| Crystal | Symmetry | Case | Method | Remark | Result |
|---|---|---|---|---|---|
| aminated monoclinic HfO2(001), with 3.8 bridging NH2 and 3.8 bridging OH per nm² | - | butanethiol adsorbed, 1.06 nm² cell | transition-state theory on rev-vdW-DF2//r²SCAN+rVV10 | not checked against measurements; the slab has a lower form | Arrhenius activation energy of molecular desorption (250 °C) 0.58 eV; log10 of the rate constant of molecular desorption in s⁻¹ (150 °C) 10.8; log10 of the rate constant of molecular desorption in s⁻¹ (250 °C) 12.2; log10 of the rate constant of molecular desorption in s⁻¹ (350 °C) 13.0 |
| W(CO)6 on clean Ru(0001) | - | coverage 0.99 per nm², intact | rev-vdW-DF2 | the same calculation in r2SCAN+rVV10 missed its lab check; at best metastable, as a reacted form is lower in r2SCAN+rVV10 | adsorption energy (negative if bound) -3.36 eV |
| oxygen interstitial (O_i) in low-density amorphous InGaZnO4, density 4.75 g/cc | - | mean over sites | DD-PBE0 | a learned potential made the glass; not checked against measurements, and a related check on crystals missed | transition level below conduction band (0/-2) 1.72 eV; transition level above valence band (0/-2) 2.42 eV |
| gas-phase protolysis WOCl4 + (CH3)3CNH2 → WO((CH3)3CNH)Cl3 + HCl | - | - | transition-state theory with Eckart tunneling on PBE0-D3(BJ)//ωB97X-D3(BJ) | the same calculation in ωB97M-V missed its lab check on rates | log10 of the rate constant in cm³ molecule⁻¹ s⁻¹ (100 °C, high-pressure limit) -18.3; log10 of the rate constant in cm³ molecule⁻¹ s⁻¹ (200 °C, high-pressure limit) -17.7; log10 of the rate constant in cm³ molecule⁻¹ s⁻¹ (300 °C, high-pressure limit) -17.3; log10 of the rate constant in cm³ molecule⁻¹ s⁻¹ (400 °C, high-pressure limit) -16.9 |
| Si(100)-(2×1), with one H on each dimer atom | - | O atom (in C3H6O2; bonded to H and C) of reacted EtCOOH (inserted into a surface Si-Si bond), coverage 0.85 per nm² | r²SCAN ΔSCF on r²SCAN+rVV10 geometries | not checked against measurements; other products may be lower | core-level O 1s binding-energy shift (relative to O bonded to H and C in gaseous EtCOOH) -2.47 eV; initial-state part of the O 1s shift (relative to O bonded to H and C in gaseous EtCOOH) -0.32 eV; final-state (screening) part of the O 1s shift (relative to O bonded to H and C in gaseous EtCOOH) -2.15 eV |
| MoOBr* dissociation to MoBr* + O* at the (321) surface of molybdenum | - | - | rev-vdW-DF2 | the barrier may be far too high, as the path may not begin at the reactant's lowest pose | Mo-O distance in the transition state (breaking bond) 2.58 Å; magnitude of the transition state's imaginary frequency (rigid slab) 96 cm-1; net Bader charge on the adsorbate in the transition state -1.32 e; zero-point correction to the forward barrier -0.02 eV |
| methylated amorphous SiO2 with 2.8 Si-CH3/nm² and 1.4 OH/nm² (model of SiOCH) | - | reaction O-H* + Ru(cymene)(chd) → O-Ru(chd)(cymene·H)* (Ru(cymene)(chd) = (1,3-cyclohexadiene)(p-cymene)ruthenium), 1.45 nm² cell | rev-vdW-DF2//r²SCAN+rVV10 | r2SCAN+rVV10 missed its lab check on barriers; a lower path may exist; one patch of a glass that a learned potential made; the slab may have a lower form | activation barrier (from the adsorbed state) 1.56 eV; transition-state energy (relative to the separated reactants) 0.77 eV |
| C | Fd-3m | interstitial H, charge -1, no free-carrier scattering, 1e20 defects/cm³ | HSE06 (partly with r²SCAN force constants) + T-matrix and Boltzmann transport | the same calculation in r2SCAN missed its lab check on dopants that give free carriers; from a small supercell, whose images affect the defect strongly | lattice thermal conductivity at 200 K 2390 W/(m K); lattice thermal conductivity at 400 K 889 W/(m K); lattice thermal conductivity at 600 K 663 W/(m K) |
| amorphous Al2O3 with 7.2×10¹⁴ OH/cm² | - | reaction O-H* + WOCl4 → O-WOCl3* + HCl, 1.11 nm² cell | optB88-vdW//r²SCAN+rVV10 | r2SCAN+rVV10 missed its lab check on barriers; a higher saddle may lie on the way; one patch of a glass that a learned potential made; other bonds change too; the slab has a lower form | transition-state energy (relative to the separated reactants) -1.30 eV |
| the reaction AlH(CH3)I* → AlH(CH3)* + I* on Al-terminated Al3Ta(110) | - | - | optB88-vdW//rev-vdW-DF2 | the same calculation in rev-vdW-DF2 missed its lab check | activation barrier from the adsorbed reactant 0.35 eV; energy of the transition state relative to the gas-phase reactant -1.74 eV |
| second intermediate in the aqueous cleavage of the Si-Si bond of SiF-Si at a corner of a ten-atom cage cut from silicon and capped with H, as on a (111) face (a cluster model of silicon) by OH⁻ | - | 3 further explicit waters, etchant at 1 mol/L, associative path; at this point: with the bond broken and a new group on the center | B3LYP-D4/C-PCM | - | Si-Si distance (bond to the leaving group) 3.897 Å; Si-O distance (new bond) 1.649 Å; angle between the new bond and the bond to the leaving group 78 degrees |
| reaction RuO2* → RuO* + O* on Al-terminated RuAl(100) precovered with 20.5 O per nm² | - | 1.07 nm² cell | rev-vdW-DF2 | this method puts whole depositions too far uphill; the surface itself rearranges; the layer rearranges into a higher form than its reference, and a lower one may exist; an adsorbed state may be short-lived; the layer has a lower arrangement that the search missed; may include a further rebuilding of the surface | reaction energy (each species adsorbed separately) -3.75 eV |
| Ta3AlC2 | P63/mmc | (10-11) top surface, current in that plane and perpendicular to [-12-10], single crystal with fully diffuse surfaces | r²SCAN + a Boltzmann size-effect model | not checked against measurements; its bulk resistivity comes from a calculation that missed its lab check | thin-film resistivity at 295 K (5 nm thick) 115 μΩ cm; thin-film resistivity at 295 K (10 nm thick) 78.3 μΩ cm; thin-film resistivity at 295 K (20 nm thick) 57.5 μΩ cm |
| gaseous (N,N'-diisopropylacetamidinato)copper dimer ([Cu(iPr-amd)]2) | - | C atom (bonded to H, N and 2 C; one of 4 alike), isolated molecule | r²SCAN on r²SCAN+rVV10 geometries | - | Bader charge of C (ground state) 0.45 e; Bader charge of C (with the core hole, counting its charge) -0.72 e |
| Pca2₁ HfO2 with 6.25% V on cation sites and 3.12% N on anion sites | - | stress-free, one quasi-random Hf30V2O62N2 cell, lowest unconstrained path found for polarization reversal in 32 formula units | r2SCAN | not checked against measurements; the saddle is unconfirmed | switching barrier 39.5 meV per formula unit |
| Hf-doped wurtzite AlN with Hf on 6.25% of cation sites and charge-compensating vacancies on 2.08% of cation sites | - | stress-free, one quasi-random Al44Hf3N48 cell | r²SCAN+rVV10 | - | density 3.889 g/cm³; effective polar phonon frequency (perpendicular to c) 649 cm-1; effective polar phonon frequency (along c) 581 cm-1 |
| P42/mnm SnO2 with [F_O] = 1.7×10²¹ cm⁻³ (3.12% of O sites) | - | periodic array of neutral dopants, at the undoped r2SCAN lattice, no spin-orbit coupling | TASK on r²SCAN geometries | the same calculation in HSE06 missed its lab check | theoretical change in the band gap on doping (between the host-like band edges) -0.093 eV |
| electron-impact fragmentation of SiHClBr gas into the cation SiHBr⁺ and the atomic anion Cl⁻ | - | - | r²SCAN-D4//ωB97X-D3(BJ) | not checked against measurements | thermochemical threshold energy at 0 K 8.84 eV |
| substitutional Ga at the Al site 2.2 Å below the Al/Rh-terminated RhAl(110) surface | - | - | rev-vdW-DF2 | - | height of Ga above the clean surface's top atoms -2.19 Å; displacement of Ga from the lattice site 0.01 Å; distance from Ga to the nearest Rh 2.50 Å; distance from Ga to the nearest Al 3.00 Å; Bader charge of Ga 0.57 e; largest displacement of a host atom 0.02 Å |
| anatase TiO2:C (1 C_Ti per 8 f.u.) | - | stress-free, space group P1, the ideal anatase cell's axes a ≤ b | LDA | not checked against measurements | lattice constant a 3.724 Å; lattice constant b 3.781 Å; lattice constant c 9.416 Å; volume per formula unit 33.13 Å³; largest deviation of a cell angle from 90° 1.4 degrees |
| β-Si3N4(0001) with 6.0 NH2 and 6.0 NH per nm² | - | reaction N-Hf(NH2)2(NEtMe)* + NH3 → N-Hf(NH2)3* + HNEtMe (co-reactant's ligand exchange; following N-H* + Hf(NEtMe)4 → N-Hf(NEtMe)3* + HNEtMe and then N-Hf(NEtMe)3* + NH3 → N-Hf(NH2)(NEtMe)2* + HNEtMe and then N-Hf(NH2)(NEtMe)2* + NH3 → N-Hf(NH2)2(NEtMe)* + HNEtMe; the grafted Hf is bonded to one NH and one NH2 of the surface), 1.50 nm² cell | RPBE//r²SCAN+rVV10 | r2SCAN+rVV10 missed its lab check on barriers | activation barrier (from the adsorbed state) 0.66 eV; transition-state energy (relative to the separated reactants) 0.59 eV; reverse barrier (from the adsorbed products) 0.24 eV; overall barrier (largest rise from any state to a later one, desorption included) 0.66 eV |
| cubic boron monoarsenide | F-43m | tin substituting for arsenic, charge -1 | PBEsol | - | on-site force constant of Sn (in any direction) 18.2 eV/Å² |
| electron-impact fragmentation of RuHCl2 gas into the cation RuHCl⁺ and the atomic anion Cl⁻ | - | - | CCSD(T)//ωB97X-D3(BJ) | not checked against measurements | thermochemical threshold energy at 0 K 8.79 eV |
| niobium monoarsenide (NbAs) | I4_1md | free-standing 1.77 nm thick (001) film, 12 atomic layers, unlike faces with the top one Nb-terminated, with 8.3 F atoms/nm² adsorbed in an ordered layer on the top face, 300 K, current along the more conductive in-plane <100> axis | PBEsol on rescaled r²SCAN geometries | not checked against measurements | ballistic conductance per width (Fermi level shifted by -0.2 eV) 10.9 G₀/nm; ballistic conductance per width (Fermi level shifted by -0.1 eV) 10.0 G₀/nm; ballistic conductance per width (Fermi level shifted by +0.1 eV) 5.71 G₀/nm; ballistic conductance per width (Fermi level shifted by +0.2 eV) 4.42 G₀/nm |